Relaxed structures from a DFT study of Ga at the coincidence interface of Mo(110) with N-terminated TiN(111)

They can include metastable forms and reference structures, such as a clean host or a free molecule. Learned potentials proposed many of the starting structures, and made any amorphous part.

A periodic cell (GaMo82N52Ti39), relaxed in r2SCAN with the first 40 atoms held:
174
Lattice="7.2762 2.5725 0 -1.819 12.8626 0 -0.2757 -3.5504 21.373" pbc="T T T"
Ti 0.015 -1.74 17.378
Ti 2.944 -1.738 17.407
Ti 1.447 0.794 17.412
Ti 4.363 0.821 17.388
Ti 2.827 3.326 17.446
Ti 5.783 3.336 17.439
Ti 4.052 11.103 17.44
Ti -0.108 3.313 17.484
Ti 4.223 5.902 17.507
Ti -0.28 8.522 17.497
Ti 1.272 5.947 17.57
Ti 2.655 8.497 17.606
Ti 5.615 8.504 17.551
N -0.018 -0.075 18.58
N 2.939 -0.001 18.638
N 1.364 2.379 18.619
N 4.292 2.438 18.578
N 1.493 -2.5 18.743
N 5.896 0.07 18.739
N 2.763 4.922 18.721
N 5.657 4.893 18.734
N -0.099 4.889 18.769
N 4.308 7.502 18.804
N 2.532 10.395 18.79
N 5.403 10.395 18.83
N 1.118 7.726 18.938
Mo 1.327 3.854 20.045
Mo 0.167 -1.526 20.117
Mo 2.932 -1.48 20.129
Mo 4.039 3.883 20.07
Mo 5.771 6.43 20.092
Mo 2.882 6.502 20.074
Mo -0.609 1.146 20.228
Mo 2.06 1.147 20.243
Mo 4.737 1.131 20.185
Mo -0.511 8.806 20.2
Mo 3.935 11.397 20.162
Mo 0.17 6.25 20.304
Mo 4.79 8.903 20.287
Mo 2.164 9.014 20.381
Mo 1.473 3.441 1.01
Mo 4.185 3.447 1.032
Mo 6.003 6.036 0.966
Mo 0.535 6.057 1.002
Mo 3.255 6.058 0.971
Mo 2.375 8.618 1.016
Mo 5.084 8.642 1.018
Mo 2.346 0.892 1.077
Mo 6.91 3.441 1.052
Mo -0.372 8.593 1.101
Mo -1.283 11.186 1.121
Mo 1.45 11.167 1.134
Mo 4.182 11.161 1.11
Mo 3.272 13.773 1.147
Mo 2.363 4.755 3.247
Mo 0.517 2.184 3.275
Mo 3.246 2.172 3.304
Mo 5.973 2.183 3.297
Mo -0.353 4.753 3.252
Mo 5.073 4.752 3.266
Mo 1.473 7.324 3.293
Mo 4.203 7.323 3.258
Mo 0.555 9.88 3.318
Mo 3.283 9.881 3.304
Mo 6.023 9.88 3.29
Mo -0.388 12.462 3.307
Mo 2.344 12.464 3.326
Mo 5.087 12.454 3.325
Mo 2.341 0.886 5.51
Mo 1.452 3.472 5.483
Mo 4.174 3.474 5.478
Mo 6.899 3.462 5.499
Mo 0.563 6.032 5.492
Mo 3.286 6.036 5.5
Mo 6.008 6.04 5.499
Mo -0.38 8.602 5.548
Mo 2.378 8.601 5.509
Mo 5.108 8.602 5.502
Mo 4.165 11.149 5.498
Mo -1.283 11.173 5.486
Mo 1.436 11.162 5.526
Mo 3.273 13.72 5.54
Mo 1.334 -0.486 7.734
Mo 0.562 2.187 7.733
Mo 3.227 2.155 7.7
Mo 5.9 2.154 7.71
Mo -0.286 4.789 7.708
Mo 2.438 4.793 7.715
Mo 5.148 4.781 7.734
Mo 1.538 7.342 7.745
Mo 4.254 7.36 7.728
Ga 5.048 12.41 7.727
Mo -1.188 7.284 7.767
Mo 0.557 9.847 7.774
Mo 3.318 9.914 7.766
Mo 2.242 12.44 7.764
Mo 2.678 8.449 10.041
Mo 5.56 8.444 10.045
Mo -0.213 8.46 10.038
Mo 4.156 11.049 10.03
Mo -1.618 11.076 10.035
Mo 1.311 11.06 10.031
Mo 1.579 0.762 10.056
Mo 4.54 0.802 10.055
Mo -0.17 3.319 10.059
Mo 2.813 3.309 10.058
Mo 5.847 3.296 10.079
Mo 1.216 5.872 10.055
Mo 4.158 5.886 10.058
N 3.028 -0.059 11.294
N 0.065 -0.049 11.291
N 1.35 2.535 11.309
N 4.336 2.556 11.303
N -0.222 5.067 11.348
N 2.721 5.079 11.342
N 5.666 5.098 11.331
N 1.223 7.615 11.331
N -0.195 10.199 11.307
N 2.711 10.184 11.331
N 5.603 10.178 11.333
N 4.147 12.789 11.291
N 4.138 7.618 11.351
Ti 1.501 -0.927 12.496
Ti 2.884 1.678 12.529
Ti 5.837 1.666 12.527
Ti 2.632 11.929 12.545
Ti -0.067 1.675 12.556
Ti 1.31 4.232 12.586
Ti 4.253 4.248 12.572
Ti -0.202 6.772 12.616
Ti 2.719 6.786 12.61
Ti 5.651 6.79 12.607
Ti -1.708 9.342 12.552
Ti 1.218 9.345 12.598
Ti 4.149 9.349 12.592
N 0.06 -1.793 13.728
N 1.451 0.784 13.721
N 4.393 0.788 13.717
N 5.773 3.36 13.734
N 1.177 11.068 13.749
N -0.126 3.363 13.782
N 2.82 3.363 13.759
N 1.269 5.933 13.812
N 4.204 5.937 13.803
N -0.239 8.487 13.792
N 2.687 8.49 13.811
N 5.612 8.498 13.814
N 4.108 11.06 13.774
Ti 0.004 -0.076 14.976
Ti 2.947 -0.085 14.983
Ti 5.877 -0.089 15
Ti 1.375 2.486 14.987
Ti 4.331 2.496 14.981
Ti 2.758 5.055 15.03
Ti 5.707 5.051 15.003
Ti -0.283 10.202 15.017
Ti -0.176 5.053 15.068
Ti 1.236 7.63 15.097
Ti 4.162 7.632 15.091
Ti 2.656 10.194 15.055
Ti 5.589 10.205 15.067
N 1.482 -0.924 16.184
N 4.418 -0.925 16.213
N -0.068 1.633 16.209
N 2.877 1.64 16.181
N 5.82 1.647 16.175
N 4.265 4.205 16.238
N -1.741 9.359 16.247
N 1.317 4.206 16.283
N -0.211 6.771 16.339
N 2.72 6.774 16.341
N 5.659 6.77 16.306
N 1.203 9.349 16.301
N 4.126 9.342 16.337

A periodic cell (GaMo82N52Ti39), relaxed in r2SCAN with the first 40 atoms held:
174
Lattice="7.2762 2.5725 0 -1.819 12.8626 0 -0.2757 -3.5504 21.373" pbc="T T T"
Ti 0.015 -1.74 17.378
Ti 2.944 -1.738 17.407
Ti 1.447 0.794 17.412
Ti 4.363 0.821 17.388
Ti 2.827 3.326 17.446
Ti 5.783 3.336 17.439
Ti 4.052 11.103 17.44
Ti -0.108 3.313 17.484
Ti 4.223 5.902 17.507
Ti -0.28 8.522 17.497
Ti 1.272 5.947 17.57
Ti 2.655 8.497 17.606
Ti 5.615 8.504 17.551
N -0.018 -0.075 18.58
N 2.939 -0.001 18.638
N 1.364 2.379 18.619
N 4.292 2.438 18.578
N 1.493 -2.5 18.743
N 5.896 0.07 18.739
N 2.763 4.922 18.721
N 5.657 4.893 18.734
N -0.099 4.889 18.769
N 4.308 7.502 18.804
N 2.532 10.395 18.79
N 5.403 10.395 18.83
N 1.118 7.726 18.938
Mo 1.327 3.854 20.045
Mo 0.167 -1.526 20.117
Mo 2.932 -1.48 20.129
Mo 4.039 3.883 20.07
Mo 5.771 6.43 20.092
Mo 2.882 6.502 20.074
Mo -0.609 1.146 20.228
Mo 2.06 1.147 20.243
Mo 4.737 1.131 20.185
Mo -0.511 8.806 20.2
Mo 3.935 11.397 20.162
Mo 0.17 6.25 20.304
Mo 4.79 8.903 20.287
Mo 2.164 9.014 20.381
Mo 1.474 3.441 1.006
Mo 4.188 3.444 1.033
Mo 6.912 3.441 1.046
Mo 6.006 6.035 0.966
Mo 0.538 6.058 1.003
Mo 3.26 6.057 0.968
Mo 2.377 8.62 1.017
Mo 5.087 8.638 1.014
Mo 2.347 0.889 1.077
Mo -0.37 8.594 1.1
Mo -1.279 11.186 1.118
Mo 1.455 11.166 1.127
Mo 4.186 11.16 1.106
Mo 3.276 13.771 1.148
Mo 2.368 4.753 3.249
Mo 0.522 2.183 3.274
Mo 3.246 2.181 3.291
Mo 5.985 2.182 3.299
Mo -0.35 4.751 3.253
Mo 5.08 4.752 3.264
Mo 1.484 7.314 3.277
Mo 4.206 7.317 3.253
Mo 0.553 9.88 3.321
Mo 3.288 9.881 3.31
Mo 6.023 9.881 3.293
Mo -0.379 12.46 3.309
Mo 2.353 12.464 3.318
Mo 5.09 12.456 3.333
Mo 2.357 0.885 5.507
Mo 1.462 3.471 5.484
Mo 4.187 3.471 5.479
Mo 6.91 3.462 5.496
Mo 0.568 6.026 5.489
Mo 3.292 6.039 5.5
Mo 6.017 6.037 5.499
Mo -0.364 8.595 5.513
Mo 2.381 8.591 5.505
Mo 5.112 8.604 5.502
Mo -1.29 11.162 5.514
Mo 1.439 11.155 5.526
Mo 4.177 11.166 5.52
Mo 3.261 13.732 5.512
Mo 1.38 -0.437 7.736
Mo 5.949 2.146 7.708
Mo 0.58 2.198 7.733
Mo 3.262 2.171 7.705
Mo -0.282 4.778 7.718
Mo 2.452 4.793 7.716
Mo 5.16 4.782 7.732
Mo -1.25 7.282 7.716
Mo 1.524 7.323 7.737
Mo 4.254 7.342 7.73
Mo 0.54 9.875 7.743
Mo 2.302 12.421 7.744
Mo 3.285 9.863 7.77
Mo 5.03 12.424 7.769
Ga -0.203 8.435 9.774
Mo 4.551 0.757 10.048
Mo 4.197 11.043 10.04
Mo 1.332 11.082 10.025
Mo 1.573 0.757 10.066
Mo -0.179 3.307 10.062
Mo 2.81 3.311 10.062
Mo 5.847 3.302 10.063
Mo 1.216 5.864 10.066
Mo 4.16 5.893 10.063
Mo 5.542 8.429 10.059
Mo 2.665 8.456 10.053
Mo -1.594 11.057 10.057
N 3.035 -0.053 11.3
N 0.059 -0.038 11.292
N 1.347 2.538 11.316
N 4.345 2.542 11.29
N 2.722 5.072 11.341
N 5.663 5.093 11.338
N 2.701 10.184 11.335
N 4.152 12.782 11.304
N -0.227 5.051 11.35
N 1.206 7.62 11.374
N 4.136 7.611 11.359
N -0.193 10.213 11.369
N 5.607 10.18 11.389
Ti 1.514 -0.917 12.502
Ti 2.89 1.68 12.537
Ti 5.843 1.664 12.524
Ti 2.636 11.928 12.55
Ti -0.069 1.684 12.562
Ti 1.306 4.229 12.595
Ti 4.25 4.249 12.575
Ti -0.215 6.798 12.573
Ti 2.706 6.793 12.583
Ti 5.647 6.789 12.621
Ti -1.709 9.336 12.557
Ti 1.187 9.345 12.569
Ti 4.138 9.345 12.59
N 0.065 -1.789 13.731
N 1.451 0.798 13.732
N 4.396 0.787 13.722
N 5.772 3.359 13.735
N -0.127 3.367 13.79
N 2.819 3.365 13.759
N 1.269 5.935 13.808
N 4.207 5.933 13.811
N -0.241 8.484 13.807
N 2.675 8.478 13.817
N 5.604 8.5 13.815
N 1.175 11.069 13.758
N 4.105 11.051 13.777
Ti 0.004 -0.074 14.977
Ti 2.947 -0.084 14.984
Ti 5.877 -0.092 14.998
Ti 1.376 2.491 14.988
Ti 4.331 2.496 14.979
Ti 2.765 5.05 15.033
Ti 5.714 5.048 15.011
Ti -0.284 10.207 15.028
Ti 2.651 10.19 15.049
Ti -0.179 5.054 15.066
Ti 1.238 7.623 15.109
Ti 4.158 7.623 15.094
Ti 5.584 10.198 15.077
N 1.482 -0.922 16.184
N 4.416 -0.925 16.214
N -0.065 1.632 16.213
N 2.878 1.643 16.183
N 5.82 1.647 16.175
N 4.268 4.203 16.241
N -1.742 9.358 16.248
N 1.316 4.21 16.286
N -0.214 6.769 16.341
N 2.72 6.77 16.343
N 5.66 6.77 16.307
N 1.201 9.348 16.302
N 4.121 9.339 16.336

A slab (GaMo82N52Ti39), relaxed in r2SCAN with the first 40 atoms held:
174
Lattice="7.2762 2.5725 0 -1.819 12.8626 0 0 0 32.88" pbc="T T F"
Ti 1.447 0.794 12.41
Ti 2.827 3.326 12.444
Ti 5.783 3.336 12.438
Ti 1.125 11.125 12.406
Ti 4.052 11.103 12.439
Ti 2.544 13.684 12.387
Ti 5.472 13.695 12.376
Ti -0.108 3.313 12.483
Ti 4.223 5.902 12.506
Ti -0.28 8.522 12.495
Ti 5.615 8.504 12.55
Ti 1.272 5.947 12.568
Ti 2.655 8.497 12.605
N 1.364 2.379 13.618
N 4.292 2.438 13.577
N 1.12 12.862 13.637
N 5.439 15.36 13.578
N 2.763 4.922 13.72
N 5.657 4.893 13.733
N -0.326 10.363 13.742
N 4.077 12.933 13.737
N -0.099 4.889 13.768
N 4.308 7.502 13.803
N 2.532 10.395 13.789
N 5.403 10.395 13.829
N 1.118 7.726 13.937
Mo 1.327 3.854 15.044
Mo 4.039 3.883 15.068
Mo 5.771 6.43 15.09
Mo 2.882 6.502 15.072
Mo 1.113 11.383 15.127
Mo 5.624 13.909 15.115
Mo 2.06 1.147 15.241
Mo 6.667 3.719 15.226
Mo -0.511 8.806 15.199
Mo 3.935 11.397 15.161
Mo 2.918 13.994 15.183
Mo 0.17 6.25 15.302
Mo 4.79 8.903 15.285
Mo 2.164 9.014 15.379
N 1.363 2.516 6.519
N 4.303 2.508 6.506
N 5.698 5.094 6.538
N -0.303 10.194 6.533
N 1.09 12.778 6.503
N 4.032 12.771 6.515
N 5.425 15.36 6.5
N -0.176 5.085 6.577
N 2.76 5.092 6.558
N 1.23 7.635 6.587
N 4.165 7.645 6.587
N 2.635 10.193 6.555
N 5.572 10.198 6.574
Ti -0.105 1.63 7.283
Ti 2.834 1.625 7.273
Ti 1.299 4.21 7.33
Ti 4.235 4.208 7.303
Ti 1.163 9.346 7.35
Ti -0.384 11.911 7.28
Ti 2.557 11.912 7.297
Ti 5.498 11.915 7.321
Ti 3.952 14.485 7.273
Ti -0.235 6.782 7.384
Ti 2.702 6.784 7.378
Ti 5.639 6.787 7.36
Ti 4.104 9.35 7.372
N 1.432 0.797 8.807
N 2.819 3.378 8.849
N 5.766 3.375 8.822
N 1.159 11.055 8.845
N 2.554 13.647 8.806
N 5.497 13.635 8.82
N -0.118 3.372 8.877
N 1.287 5.933 8.916
N 4.218 5.938 8.902
N -0.246 8.486 8.899
N 2.691 8.491 8.92
N 5.625 8.498 8.921
N 4.093 11.053 8.873
Ti 1.373 2.464 9.946
Ti 5.439 15.34 9.95
Ti 4.322 2.474 9.95
Ti 5.706 5.049 9.968
Ti 2.761 5.055 10.002
Ti -0.304 10.201 9.984
Ti 2.642 10.196 10.017
Ti 5.59 10.205 10.05
Ti 1.105 12.768 9.954
Ti 4.034 12.773 9.964
Ti -0.167 5.067 10.06
Ti 1.248 7.634 10.095
Ti 4.177 7.643 10.088
N -0.066 1.634 11.197
N 2.874 1.64 11.173
N 4.272 4.203 11.227
N -0.345 11.934 11.176
N 2.589 11.936 11.207
N 5.526 11.935 11.243
N 3.993 14.505 11.169
N 1.329 4.204 11.272
N -0.211 6.778 11.333
N 2.729 6.773 11.337
N 5.67 6.769 11.3
N 1.194 9.359 11.295
N 4.12 9.353 11.329
Mo 2.98 2.506 17.342
Mo 5.728 2.489 17.341
Mo 0.262 2.511 17.372
Mo 2.099 5.071 17.387
Mo 4.808 5.088 17.386
Mo -0.625 12.757 17.377
Mo 2.092 12.759 17.406
Mo 4.814 12.76 17.422
Mo -0.648 5.049 17.471
Mo 1.177 7.625 17.498
Mo 3.911 7.613 17.477
Mo 0.25 10.208 17.451
Mo 2.996 10.228 17.515
Mo 5.716 10.213 17.489
Mo 2.081 1.211 19.622
Mo 1.2 3.768 19.638
Mo 3.921 3.769 19.619
Mo 6.638 3.772 19.626
Mo -1.584 11.501 19.648
Mo 2.974 14.071 19.639
Mo 0.272 6.334 19.676
Mo 3.008 6.335 19.667
Mo 5.743 6.33 19.655
Mo -0.656 8.922 19.681
Mo 2.076 8.911 19.682
Mo 4.812 8.918 19.699
Mo 1.145 11.498 19.663
Mo 3.88 11.503 19.681
Mo 0.26 2.47 21.881
Mo 2.995 2.484 21.889
Mo 5.709 2.489 21.884
Mo 2.094 5.041 21.871
Mo 4.817 5.049 21.874
Mo -0.634 5.053 21.883
Mo 1.175 7.64 21.894
Mo 3.91 7.626 21.884
Mo 0.259 10.215 21.878
Mo 2.986 10.215 21.897
Mo 5.721 10.207 21.886
Mo -0.653 12.783 21.874
Mo 2.073 12.803 21.889
Mo 4.801 12.789 21.87
Mo 2.073 1.198 24.112
Mo 1.173 3.769 24.114
Mo 3.924 3.751 24.138
Mo 6.623 3.774 24.117
Mo 0.277 6.345 24.116
Mo 2.992 6.344 24.106
Mo 5.721 6.343 24.134
Mo -0.672 8.941 24.139
Mo 2.097 8.921 24.133
Mo 4.822 8.917 24.13
Mo -1.575 11.518 24.088
Mo 1.158 11.501 24.126
Mo 3.882 11.482 24.091
Mo 3.018 14.054 24.172
Mo 0.322 2.489 26.195
Mo 2.916 2.463 26.209
Mo -0.613 5.083 26.247
Mo 2.101 5.074 26.241
Mo 4.796 5.144 26.213
Mo 1.221 7.644 26.24
Mo 3.921 7.632 26.247
Mo 0.259 10.174 26.22
Mo 5.758 10.167 26.229
Mo 3.025 10.251 26.249
Mo -0.687 12.709 26.217
Mo 1.922 12.751 26.198
Ga 4.785 12.767 26.337

A slab (GaMo82N52Ti39), relaxed in r2SCAN with the first 40 atoms held:
174
Lattice="7.2762 2.5725 0 -1.819 12.8626 0 0 0 32.88" pbc="T T F"
Ti 1.447 0.794 12.41
Ti 2.827 3.326 12.444
Ti 5.783 3.336 12.438
Ti 1.125 11.125 12.406
Ti 4.052 11.103 12.439
Ti 2.544 13.684 12.387
Ti 5.472 13.695 12.376
Ti -0.108 3.313 12.483
Ti 4.223 5.902 12.506
Ti -0.28 8.522 12.495
Ti 5.615 8.504 12.55
Ti 1.272 5.947 12.568
Ti 2.655 8.497 12.605
N 1.364 2.379 13.618
N 4.292 2.438 13.577
N 1.12 12.862 13.637
N 5.439 15.36 13.578
N 2.763 4.922 13.72
N 5.657 4.893 13.733
N -0.326 10.363 13.742
N 4.077 12.933 13.737
N -0.099 4.889 13.768
N 4.308 7.502 13.803
N 2.532 10.395 13.789
N 5.403 10.395 13.829
N 1.118 7.726 13.937
Mo 1.327 3.854 15.044
Mo 4.039 3.883 15.068
Mo 5.771 6.43 15.09
Mo 2.882 6.502 15.072
Mo 1.113 11.383 15.127
Mo 5.624 13.909 15.115
Mo 2.06 1.147 15.241
Mo 6.667 3.719 15.226
Mo -0.511 8.806 15.199
Mo 3.935 11.397 15.161
Mo 2.918 13.994 15.183
Mo 0.17 6.25 15.302
Mo 4.79 8.903 15.285
Mo 2.164 9.014 15.379
N 1.363 2.516 6.519
N 4.303 2.508 6.507
N 5.698 5.094 6.538
N -0.303 10.194 6.533
N 1.09 12.778 6.503
N 4.032 12.771 6.515
N 5.425 15.36 6.5
N -0.176 5.085 6.577
N 2.76 5.092 6.558
N 1.231 7.635 6.588
N 4.164 7.645 6.587
N 2.636 10.193 6.555
N 5.572 10.198 6.574
Ti -0.105 1.63 7.283
Ti 2.834 1.625 7.273
Ti 1.299 4.21 7.331
Ti 4.235 4.208 7.304
Ti -0.384 11.911 7.28
Ti 2.557 11.912 7.297
Ti 5.498 11.915 7.321
Ti 3.952 14.485 7.273
Ti -0.235 6.781 7.385
Ti 2.702 6.784 7.379
Ti 5.639 6.787 7.36
Ti 1.163 9.346 7.35
Ti 4.104 9.349 7.372
N 1.431 0.797 8.808
N 2.82 3.378 8.849
N 5.766 3.375 8.823
N 1.159 11.055 8.845
N 2.554 13.647 8.806
N 5.497 13.635 8.82
N -0.118 3.372 8.877
N 1.287 5.933 8.917
N 4.218 5.938 8.902
N -0.246 8.486 8.899
N 2.691 8.491 8.92
N 5.625 8.498 8.921
N 4.093 11.053 8.874
Ti 1.373 2.464 9.946
Ti 5.439 15.34 9.95
Ti 4.321 2.474 9.95
Ti 5.705 5.049 9.968
Ti 2.761 5.056 10.002
Ti -0.304 10.201 9.984
Ti 2.642 10.196 10.018
Ti 1.105 12.768 9.954
Ti 4.034 12.773 9.964
Ti -0.167 5.067 10.06
Ti 1.248 7.635 10.095
Ti 4.176 7.643 10.088
Ti 5.59 10.205 10.05
N -0.066 1.634 11.197
N 2.874 1.641 11.173
N 4.272 4.204 11.227
N -0.345 11.934 11.176
N 2.589 11.936 11.207
N 5.525 11.936 11.243
N 3.993 14.505 11.169
N 1.329 4.204 11.273
N -0.211 6.778 11.333
N 2.729 6.773 11.337
N 5.67 6.769 11.3
N 1.194 9.359 11.295
N 4.12 9.353 11.33
Mo 2.981 2.509 17.34
Mo 5.729 2.488 17.34
Mo 0.258 2.511 17.376
Mo 2.098 5.076 17.384
Mo 4.806 5.093 17.381
Mo -0.623 12.755 17.379
Mo 2.09 12.763 17.407
Mo 4.812 12.763 17.42
Mo -0.648 5.049 17.473
Mo 1.177 7.628 17.497
Mo 3.908 7.62 17.48
Mo 0.249 10.209 17.453
Mo 2.998 10.231 17.52
Mo 5.72 10.216 17.489
Mo 2.083 1.206 19.624
Mo 1.198 3.767 19.64
Mo 3.924 3.774 19.619
Mo 6.641 3.779 19.613
Mo 5.736 6.338 19.649
Mo 2.977 14.068 19.647
Mo 0.274 6.338 19.677
Mo 3.006 6.34 19.664
Mo -0.662 8.925 19.679
Mo 2.072 8.925 19.694
Mo 4.812 8.921 19.703
Mo -1.579 11.501 19.657
Mo 1.148 11.502 19.671
Mo 3.88 11.5 19.667
Mo 0.263 2.482 21.86
Mo 2.989 2.49 21.872
Mo 5.708 2.486 21.887
Mo 2.091 5.05 21.871
Mo 4.822 5.048 21.876
Mo -0.637 5.055 21.876
Mo 1.178 7.635 21.891
Mo 3.905 7.629 21.878
Mo 0.271 10.23 21.904
Mo 2.988 10.227 21.91
Mo 5.719 10.217 21.892
Mo -0.654 12.794 21.867
Mo 2.08 12.791 21.887
Mo 4.806 12.79 21.892
Mo 2.108 1.211 24.08
Mo 1.157 3.768 24.11
Mo 3.885 3.771 24.112
Mo 6.639 3.75 24.134
Mo 0.271 6.338 24.126
Mo 2.993 6.339 24.118
Mo 5.708 6.351 24.116
Mo -0.625 8.92 24.126
Mo 2.103 8.923 24.13
Mo 4.824 8.923 24.114
Mo -1.557 11.486 24.095
Mo 2.981 14.068 24.13
Mo 1.153 11.533 24.181
Mo 3.879 11.53 24.154
Mo 0.232 2.519 26.216
Mo 2.958 2.505 26.202
Mo 5.68 2.556 26.182
Mo 2.113 5.007 26.245
Mo 4.808 5.082 26.241
Mo 0.274 10.103 26.181
Mo 3.047 10.145 26.224
Mo 5.693 10.186 26.233
Mo 4.906 12.871 26.189
Mo -0.655 5.072 26.255
Mo 1.154 7.588 26.251
Mo 3.881 7.641 26.257
Ga -0.639 12.79 26.333

A slab (GaMo82N52Ti39), relaxed in r2SCAN with the first 40 atoms held:
174
Lattice="7.2762 2.5725 0 -1.819 12.8626 0 0 0 32.88" pbc="T T F"
Ti 1.447 0.794 12.41
Ti 2.827 3.326 12.444
Ti 5.783 3.336 12.438
Ti 1.125 11.125 12.406
Ti 4.052 11.103 12.439
Ti 2.544 13.684 12.387
Ti 5.472 13.695 12.376
Ti -0.108 3.313 12.483
Ti 4.223 5.902 12.506
Ti -0.28 8.522 12.495
Ti 5.615 8.504 12.55
Ti 1.272 5.947 12.568
Ti 2.655 8.497 12.605
N 1.364 2.379 13.618
N 4.292 2.438 13.577
N 1.12 12.862 13.637
N 5.439 15.36 13.578
N 2.763 4.922 13.72
N 5.657 4.893 13.733
N -0.326 10.363 13.742
N 4.077 12.933 13.737
N -0.099 4.889 13.768
N 4.308 7.502 13.803
N 2.532 10.395 13.789
N 5.403 10.395 13.829
N 1.118 7.726 13.937
Mo 1.327 3.854 15.044
Mo 4.039 3.883 15.068
Mo 5.771 6.43 15.09
Mo 2.882 6.502 15.072
Mo 1.113 11.383 15.127
Mo 5.624 13.909 15.115
Mo 2.06 1.147 15.241
Mo 6.667 3.719 15.226
Mo -0.511 8.806 15.199
Mo 3.935 11.397 15.161
Mo 2.918 13.994 15.183
Mo 0.17 6.25 15.302
Mo 4.79 8.903 15.285
Mo 2.164 9.014 15.379
N 1.363 2.516 6.519
N 4.303 2.508 6.507
N 5.699 5.094 6.538
N -0.302 10.194 6.533
N 1.09 12.778 6.503
N 4.032 12.771 6.515
N 5.425 15.36 6.5
N -0.176 5.085 6.577
N 2.76 5.092 6.558
N 1.231 7.635 6.587
N 4.165 7.645 6.587
N 2.636 10.193 6.555
N 5.572 10.198 6.574
Ti -0.105 1.63 7.283
Ti 2.834 1.625 7.273
Ti 1.299 4.21 7.331
Ti 4.235 4.208 7.304
Ti 1.163 9.346 7.35
Ti -0.384 11.912 7.28
Ti 2.557 11.912 7.297
Ti 5.499 11.915 7.321
Ti 3.953 14.485 7.274
Ti -0.235 6.782 7.385
Ti 2.702 6.784 7.379
Ti 5.639 6.787 7.36
Ti 4.104 9.35 7.372
N 1.432 0.797 8.807
N 2.82 3.378 8.849
N 5.766 3.375 8.822
N 1.159 11.055 8.845
N 2.554 13.647 8.806
N 5.497 13.635 8.82
N -0.118 3.372 8.877
N 1.287 5.933 8.917
N 4.218 5.938 8.902
N -0.246 8.485 8.898
N 2.691 8.492 8.92
N 5.625 8.498 8.921
N 4.093 11.053 8.873
Ti 1.372 2.463 9.945
Ti 4.321 2.474 9.951
Ti 5.705 5.048 9.968
Ti 2.76 5.056 10.001
Ti -0.303 10.201 9.984
Ti 2.642 10.196 10.017
Ti 5.59 10.205 10.049
Ti 1.106 12.769 9.954
Ti 4.035 12.773 9.964
Ti 5.439 15.339 9.95
Ti -0.167 5.067 10.06
Ti 1.248 7.635 10.095
Ti 4.177 7.643 10.089
N -0.066 1.634 11.197
N 2.874 1.64 11.173
N 4.272 4.204 11.227
N -0.345 11.935 11.176
N 2.589 11.936 11.207
N 5.526 11.935 11.243
N 3.993 14.505 11.169
N 1.329 4.203 11.272
N -0.211 6.778 11.332
N 2.728 6.773 11.337
N 5.67 6.769 11.3
N 1.194 9.359 11.294
N 4.12 9.353 11.329
Mo 2.981 2.504 17.34
Mo 5.727 2.488 17.338
Mo 0.26 2.51 17.377
Mo 2.101 5.069 17.386
Mo 4.806 5.09 17.384
Mo -0.625 12.753 17.376
Mo 2.093 12.761 17.406
Mo 4.814 12.761 17.418
Mo -0.647 5.047 17.469
Mo 1.173 7.621 17.493
Mo 3.907 7.616 17.484
Mo 0.253 10.206 17.452
Mo 2.996 10.227 17.518
Mo 5.716 10.215 17.491
Mo 2.083 1.202 19.626
Mo 1.199 3.766 19.637
Mo 3.922 3.77 19.626
Mo 6.64 3.773 19.621
Mo -1.581 11.503 19.649
Mo 2.976 14.062 19.648
Mo 0.272 6.328 19.674
Mo 3.002 6.34 19.665
Mo 5.737 6.332 19.654
Mo -0.662 8.914 19.679
Mo 2.074 8.919 19.697
Mo 4.814 8.908 19.694
Mo 1.141 11.497 19.665
Mo 3.878 11.499 19.682
Mo 0.259 2.477 21.856
Mo 2.98 2.481 21.878
Mo 5.702 2.473 21.887
Mo 2.088 5.044 21.886
Mo 4.809 5.05 21.862
Mo -0.641 5.058 21.893
Mo 1.175 7.625 21.896
Mo 3.908 7.622 21.89
Mo 0.261 10.219 21.892
Mo 2.99 10.202 21.87
Mo 5.725 10.208 21.89
Mo -0.651 12.777 21.877
Mo 2.075 12.798 21.888
Mo 4.81 12.786 21.883
Mo 2.098 1.188 24.103
Mo 1.187 3.775 24.097
Mo 3.927 3.759 24.133
Mo 6.632 3.793 24.053
Mo 2.998 6.341 24.131
Mo 5.746 6.34 24.136
Mo 0.269 6.352 24.148
Mo -0.68 8.911 24.109
Mo 2.051 8.9 24.121
Mo 4.777 8.921 24.147
Mo -1.586 11.528 24.129
Mo 1.186 11.455 24.105
Mo 3.873 11.501 24.085
Mo 2.99 14.076 24.142
Mo 0.319 2.431 26.222
Mo 3.004 2.576 26.192
Mo -0.602 5.045 26.242
Mo 2.111 5.059 26.24
Mo 4.84 5.057 26.218
Mo 3.965 7.605 26.245
Mo 0.022 10.217 26.215
Mo 5.654 10.194 26.218
Mo 4.682 12.595 26.214
Mo 1.212 7.686 26.253
Ga 2.826 10.254 26.415
Mo 0.507 12.731 26.402
Mo 5.312 15.335 26.407
